First-principles data

Calculations on CH2CNHCH_ads on nickel (111) with rev-vdW-DF2 yield a minimum bond length from adsorbed-species carbon to surface nickel of 1.87 Å, a minimum bond length from adsorbed-species nitrogen to surface nickel of 2.17 Å, a longest intra-adsorbate C-H bond length of 1.11 Å, a longest intra-adsorbate C-N bond length of 1.41 Å, a N–H bond length in the adsorbate of 1.03 Å and a d(C–C) in the adsorbate of 1.43 Å.
With r²SCAN, we obtain for an O atom (bonded to 3 In and 1 Zn; 3.15 Å from the defect) at an O vacancy holding one H (charge -1; as H on metal; the missing O was bonded to 2 In and 2 Zn; nearest metals Zn at 1.8 Å, In at 1.8 Å, Zn at 2.3 Å, In at 2.3 Å and Zn at 3.3 Å) in non-crystalline In-Zn oxide of metal composition In:Zn = 2:1 (remark: such values missed their lab check; a learned potential made the glass; the structure isn't a minimum in HSE06; it may ionize in a larger cell; metals trap two of the electrons, and in HSE06 such forms are almost never as stable as charge +1) a ¹⁷O C_Q of 0.71 MHz and an EFG asymmetry parameter η of 0.66.
Calculations on the reaction B-C + CH3OH → B-OCH3 + H-C of one molecule with one B-C bond in SiBCN (amorphous, 8 at% H, model formula Si28B24N54C8H10) (at one 1.42 Å bond picked for a low product, with the attacked B bonded to 1 N and 1 C, and the leaving C to 1 B and 2 Si at angles of 117° and 125° to the bond, in the product) with r²SCAN+rVV10 (remark: the glass is a bond-switching model; the molecule splits at another bond first; the attacked bond doesn't fully break) yield an interatomic distance from the attacked B center to the leaving-group C of 1.60 Å, a B–O distance (attacked atom to the molecule's O) of 1.37 Å, an internuclear distance r from the transferred H to the O of the attacking molecule of 2.42 Å and a distance between the leaving C and the transferred H of 1.11 Å.
With PBEsol ΔSCF on r²SCAN+rVV10 geometries, we obtain for an O atom (bonded to Ru, and to Ti of the surface; one of 2 alike) of intact adsorbed RuO4 on bare TiO2 anatase (101) surface (coverage 0.86 per nm²) (remark: not checked against measurements; less sure, as electrons probably drifted into a level that the hole pulls down) an O 1s XPS chemical shift referenced to the O atom bonded to Ru in the free RuO4 molecule of -1.43 eV.
With r²SCAN, we obtain for a Si dangling bond (backed by two N and one O) with added S near the interface of SiO2 on Si3N4 (0.7 Å into the amorphous Si3N4 from interface 2) (remark: one site in one model; shallow levels aren't counted; a lower structure may be missing) a lowest-formation-energy charge state with the Fermi level at the valence band edge of amorphous Si3N4 of 0.00 e and a stable charge state with the Fermi level at the conduction band minimum of a-Si3N4 of -1 e.
Calculations on Zn replacing Ge in argutite (GeO2) (net spin 2 μB at charge 0 and 1 μB at charge -1, in a metastable form at charge 0) with DD-r²SCAN yield a generalized coordinate change ΔQ, charge states 0/-1 of 3.32 amu^½ Å and a largest atomic displacement between the 0 and -1 charge states of 0.22 Å.
With DD-PBE0 on HSE06 geometries, we obtain for Rh on Al's site in α-Al2O3 [R-3c] (charge +2, spin 1, about C1 symmetry, nucleus: O with 3 Al at 1.89 to 2.06 Å and 1 Rh at 1.90 Å, 1.9 Å from the atom with the most spin) a ¹⁷O isotropic hyperfine coupling constant of -9.46 MHz, a ¹⁷O anisotropic hfi parameter (A∥ − a)/2 of -15.3 MHz, a nuclear quadrupole coupling constant of ¹⁷O of -4.84 MHz and a ∫(ρ↑ − ρ↓) dV over the atom's Voronoi cell of 0.164 electrons.
Calculations on the etch step (*Si)2SiBr2 → the surface without it + SiBr2(g) (SiBr2 leaving; once the site has reacted with 1 HBr) on H-terminated Si(111) (one H per surface Si atom) (1.15 nm² cell) with r²SCAN+rVV10 (remark: this method missed its lab check on desorption) yield a reaction energy E_rxn with the separated products as the final state of 3.07 eV and an energy required to desorb the volatile reaction product of 0.59 eV.
With HSE06 on r²SCAN geometries, we obtain for an O atom (bonded to 2 Ga and 2 Zn at 1.99 to 2.13 Å) in non-crystalline Ga-Zn oxide of metal composition Ga:Zn = 2:1 (defect-free, quenched sample 4) (remark: such values missed their lab check; a learned potential made the glass) a ¹⁷O C_Q of 2.36 MHz.
Calculations on Ag [#225] (in shear on (111) along [-1-12], other stresses relaxed) with PBEsol (remark: not checked against measurements; in r2SCAN an instability sets in before the peak) yield a γ_eng at τ_peak of 24.5 %.
With HSE06, we obtain for Ti replacing Hf paired with Lu replacing Hf in monoclinic HfO2 [#14] (charge 0, spin 1/2, about C1 symmetry, nucleus: O with 3 Hf at 2.04 to 2.15 Å, 2.74 Å from the atom with the most spin) a smallest-magnitude principal value of the ¹⁷O hyperfine tensor of -0.01 MHz, an intermediate-magnitude principal value of the ¹⁷O hyperfine tensor of 0.17 MHz, a largest-magnitude principal value of the ¹⁷O hyperfine tensor of -18.8 MHz and an A_iso^core(¹⁷O) of 5.18 MHz.
Calculations on the nearest metal to an H on metal at interstitial H (charge -1) in non-crystalline In-Ga oxide of metal composition In:Ga = 2:1 with HSE06 on r²SCAN geometries (remark: such values missed their lab check; a learned potential made the glass; some sites aren't minima in HSE06; some sites include a lasting rearrangement of the glass; most sites probably have a lower form) yield a magnitude of the ⁷¹Ga quadrupole coupling constant C_Q, averaged over 11 sites where the metal is Ga of 17.5 MHz, a lowest absolute value of e²qQ/h (C_Q) for ⁷¹Ga among 11 such sites occupied by gallium of 7.8 MHz, a greatest absolute value of e²qQ/h (C_Q) for ⁷¹Ga among 11 such sites occupied by gallium of 29.8 MHz, a site-to-site variation (1σ) in the magnitude of the ⁷¹Ga nuclear quadrupole coupling constant C_Q among 11 gallium sites of 7.9 MHz, a mean ⁷¹Ga quadrupolar coupling strength C_Q (magnitude) over 5 sites bonded to 3 O and 1 H of 21.7 MHz and a mean ⁷¹Ga quadrupolar coupling strength C_Q (magnitude) over 5 sites bonded to 4 O and 1 H of 14.3 MHz.
With DD-PBE0 on HSE06 geometries, we obtain for Zr replacing Si paired with S replacing O in α-quartz SiO2 (charge +3, spin 1/2, about C1 symmetry, nucleus: Zr with 6 O at 1.88 to 2.63 Å, part of the defect, 3.82 Å from the atom with the most spin) (remark: the isotropic part lacks core polarization) a Zr-91 spin-dipolar hyperfine constant A_dip (A∥ = A_iso + 2A_dip) of -0.24 MHz.
With LAK with a full core hole on r²SCAN geometries, we obtain for an O atom (neighbours Zn at 1.91 Å (which has 4 O), In at 2.04 Å (4 O), In at 2.11 Å (5 O); 2.33 Å from the defect) at an O vacancy (charge 0; the missing O was bonded to 2 In and 2 Zn; nearest metals Zn at 1.5 Å, In at 1.9 Å, In at 2.3 Å, Zn at 2.3 Å and Zn at 3.5 Å) in amorphous In-Ga-Zn oxide (In:Ga:Zn = 3:1:1) (1 eV broadening, energy scale calibrated to ZnO's measured peak) (remark: such values missed their lab check; a learned potential made the glass; it may ionize in a larger cell) an O K-edge absorption onset at a cross section of 0.25 Mb of 531.04 eV, an intensity-weighted mean energy of the O K-edge absorption (528–548 eV) of 538.44 eV, an E_peak (O K-edge XAS, peak 1 of 3) of 533.6 eV, a photon energy of O K-edge absorption peak 2 of 3 of 539.5 eV and an O K-edge XANES peak position (peak 3 of 3) of 544.1 eV.
With PBEsol ΔSCF on HSE06 geometries, we obtain for an O atom (bonded to 1 B at 1.33 Å and 1 Si at 1.66 Å with an angle of 145°; bonded to the added B; 0.3 Å into the Si from the interface) at a Si dangling bond (backed by two Si and one O) with B in place of the Si (charge 0; 1.1 Å into the Si from the interface) in a stack of HfO2 on Si(001) (remark: atoms' shifts narrowly missed their lab check; one small model of the interface) an O 1s CLS vs. the same atom with the defect absent of 0.46 eV, an initial-state component of the O 1s CLS vs. the same atom in the defect-free cell of 0.57 eV and a final-state (screening) contribution to the O 1s binding energy shift relative to the same atom in the defect-free structure of -0.11 eV.
With rev-vdW-DF2, we obtain for the reaction Zr(CH3)F3* → ZrF3* + CH3* on Al-terminated D023-ZrAl3(110) (remark: this method puts whole depositions too far uphill) a reaction energy E_rxn, non-interacting separate adsorbates of 0.60 eV.
With r²SCAN + transition-state theory, we obtain for interstitial Cl in a-InGaZnO4 cooled at a rate of 270 K ps⁻¹ (mean over sites) (remark: a learned potential made the glass; not checked against measurements; a lower hop is often missed; one hop doesn't show how mobile it is) a decimal logarithm of the per-second rate for Cl hopping to another site over the lowest barrier, charge -1, at 100 °C of 0.3, a decimal logarithm of the per-second rate for Cl hopping to another site over the lowest barrier, charge -1, at 250 °C of 3.8 and a decimal logarithm of the per-second rate for Cl hopping to another site over the lowest barrier, charge -1, at 400 °C of 5.8.
Calculations on the gas-phase ion-pair formation e⁻ + Ni(CO)(PH3) → Ni(PH3)⁻ (as loosely held pieces) + CO⁺ + e⁻ with ωB97M-V//ωB97X-D3(BJ) (remark: not checked against measurements; unsure, as CCSD(T) disagrees; the double hybrid and the other functionals disagree) yield a reaction threshold energy from thermochemistry at 0 K of 15.70 eV.
With transition-state theory on r²SCAN+rVV10 with PBEsol's prefactor, we obtain for a single Cu adatom on Pt(111) under 1.5% of biaxial tension (remark: not checked against measurements; the slab's magnetism may be an artefact) a per-path rate constant for hopping in the lowest-barrier direction at 25 °C of 9.3e+08 s⁻¹, a per-path rate constant for hopping in the lowest-barrier direction at 100 °C of 4.6e+09 s⁻¹, a per-path rate constant for hopping in the lowest-barrier direction at 250 °C of 2.8e+10 s⁻¹ and a per-path rate constant for hopping in the lowest-barrier direction at 400 °C of 7.7e+10 s⁻¹.
Calculations on one Pb adatom on free-standing monolayer h-BN with a tetravacancy (one N and its three neighbours removed) whose 6 rim atoms each hold one H (where it lands) with r²SCAN+rVV10 (remark: this method missed its lab check) yield a magnitude of z relative to the sheet midplane of 2.82 Å.
With r²SCAN on HSE06 geometries, we obtain for a Ge-vacancy complex in C [#227] (charge -1, spin 1/2, about C2h symmetry, nucleus: C with 4 C at 1.53 to 1.55 Å, 2.44 Å from the atom with the most spin, mean of 4 alike) (remark: in a test radical the isotropic part was over 25% off the all-electron value) a ¹³C isotropic hyperfine parameter a_iso of 7.93 MHz and a ¹³C anisotropic hyperfine parameter b (A∥ = a + 2b) of 1.96 MHz.
Calculations on the ligand transfer F* + B(CH3)3 → CH3* + BF(CH3)2, which hands CH3 to a top Al atom (originally bonded to 6 F) on sixfold-coordinated site on the α-AlF3 (01-12) surface (1.92 nm² cell) with ωB97M-V//r²SCAN+rVV10 (remark: not checked against measurements) yield a pre-reaction adsorption energy, negative for a bound state of -0.71 eV, a reaction energy at infinite separation of both reactants and products of 0.46 eV, a reaction energy from the separated reactants to the adsorbed products, before desorption of -0.85 eV and a desorption energy of the gaseous reaction product of 1.31 eV.
With harmonic transition-state theory on rev-vdW-DF2, we obtain for CH3N(CH3)CH2CH2(ads) → CH3N(CH3)CHCH2(ads) + H(ads) on Al-terminated Ni2Al3(10-11) (remark: this method missed its lab check on barriers; the barrier may be too low, as DFT didn't follow the whole path) a log10 k_fwd (s⁻¹) at 200 °C of 1.8, a log10 k_fwd (s⁻¹) at 300 °C of 4.1, a log10 k_fwd (s⁻¹) at 400 °C of 5.7 and a lg(k_rev/s⁻¹) at 300 °C, site-normalised, unit coverages of 2.2.
Calculations on gaseous GaMe2(iPr-amd) (name: (N,N'-diisopropylacetamidinato)dimethylgallium) with PBE0-D3(BJ)//ωB97X-D3(BJ) (remark: not checked against measurements) yield an IE_v of 7.36 eV and an adiabatic IP of 7.07 eV.
With HSE06 on r²SCAN geometries, we obtain for an O atom (bonded to 1 In and 2 Ga; 2.95 Å from the defect) at interstitial H (charge +1; as a hydroxyl; nearest metals Zn at 2.3 Å, Ga at 2.4 Å, In at 2.6 Å, Ga at 3.0 Å and In at 3.0 Å) in amorphous multicomponent oxide with In, Ga and Zn cations in a mole ratio of 3:2:1 (remark: such values missed their lab check; a learned potential made the glass) a ¹⁷O C_Q of 5.07 MHz.
With r²SCAN, we obtain for B trapped at a vacancy of Ta in Ta4N5 [I4/m] (B next to 3 N) a B LVM energy (lowest of 3 modes, fixed host) of 74 meV, an intermediate ħω of the three localized B modes in a rigid host lattice of 97 meV and an energy of the highest of the three local vibrational modes of B in a frozen host lattice of 109 meV.
With transition-state theory on RPBE with PBEsol's prefactor, we obtain for one adsorbed Bi atom on an Mo(100) substrate (remark: the same calculation in r2SCAN+rVV10 missed its lab check on barriers) a per-path rate constant for hopping in the lowest-barrier direction at 25 °C of 0.034 s⁻¹, a per-path rate constant for hopping in the lowest-barrier direction at 100 °C of 21 s⁻¹, a per-path rate constant for hopping in the lowest-barrier direction at 250 °C of 31000 s⁻¹ and a per-path rate constant for hopping in the lowest-barrier direction at 400 °C of 1.8e+06 s⁻¹.
With HSE06 ΔSCF on r²SCAN geometries, we obtain for an O atom (neighbours Ga at 1.86 Å (which has 5 O), Ga at 1.92 Å (3 O), In at 2.21 Å (6 O); 2.36 Å from the defect) at an O vacancy with one H 2.9 Å away (charge -1; as H on metal; the missing O was bonded to 1 In and 2 Ga; the metals nearest to the vacant site are Ga at 1.4 Å, Ga at 1.6 Å, In at 2.2 Å, Ga at 2.8 Å and Ga at 3.5 Å) in amorphous multicomponent oxide with In, Ga and Zn cations in a mole ratio of 2:3:1 (remark: not checked against measurements; a learned potential made the glass; metals trap two of the electrons, and in HSE06 such forms are almost never as stable as charge +1; without the cell's charged background, about 0.2 eV higher per unit of positive charge) an E_B(O 1s) − ⟨E_B(O 1s, defect-free film)⟩ of -0.71 eV.
Calculations on interstitial Al diffusion in TiSi2 [#63] (axes a < c < b) with r²SCAN (remark: not checked against measurements) yield an activation energy for migration within the (010) plane of 1.14 eV, a migration barrier in all three dimensions of 2.11 eV and a highest saddle-point energy along the Al diffusion path relative to bulk Al of 5.36 eV.
With r²SCAN-D4//ωB97X-D3(BJ), we obtain for gaseous Ru(NH2)2Cl2 a singlet–triplet splitting E(T) − E(S) of 19.2 kJ mol⁻¹.
With ωB97M-V//r²SCAN+rVV10, we obtain for the ligand transfer F* + Hacac → acac* + HF, which hands acac to a top Sc atom (originally bonded to 5 F) on ScF3(100), fivefold site (1.62 nm² cell) (remark: not checked against measurements) a relative energy of the most stable bound configuration found, referenced to the separated reactants of -2.33 eV and an energy change from the most tightly bound state found to the separated products of 1.35 eV.
With PBEsol, we obtain for polar orthorhombic (Pca21) HfO2 with Sn on 6.25% of the cation sites ((001) film at -2% biaxial strain, one quasi-random Hf30Sn2O64 cell, lowest unconstrained path found for polarization reversal in 32 formula units) (remark: not checked against measurements; the path passes a structure below both polar states) an activation barrier for ferroelectric switching of 31.2 meV per formula unit.